crystal & system & method & E$_{vac}$ − E$_F$ [eV] \\
\hline
inverse Heusler Mn$_2$CoSi & (110) face, 4.0 Å thick film & GGA-PBE & 4.3 \\